First-principles data

r2SCAN+rVV10 predicts that SiH4 adsorbed on TiN(111) with a full monolayer of NH at the next N lattice sites (1.08 intact molecules per nm²) (remark: not checked against measurements; an idealized termination) has a binding energy to the surface (negative if bound) of -0.21 eV.

r2SCAN+rVV10 gives NbCl5 adsorbed on bare α-Al2O3(0001) (coverage 0.73 per nm², intact) (remark: not checked against measurements; at best metastable, as a reacted form is lower in r2SCAN+rVV10) a binding energy to the surface (negative if bound) of -3.01 eV.

RPBE-D3//r2SCAN+rVV10 predicts that ZrCp2Cl2 adsorbed on α-cristobalite SiO2(101) with 4.9 single silanols per nm² (0.61 intact molecules per nm²) (remark: the same calculation in r2SCAN+rVV10 missed its lab check) has a binding energy to the surface (negative if bound) of -0.79 eV.

RPBE-D3//r2SCAN+rVV10 predicts that RuCp2 adsorbed on hydroxylated monoclinic HfO2(-111), with 2.3 terminal OH, 2.3 bridging OH and 2.3 H2O per nm² (0.76 intact molecules per nm²) (remark: not checked against measurements) has a binding energy to the surface (negative if bound) of -0.78 eV.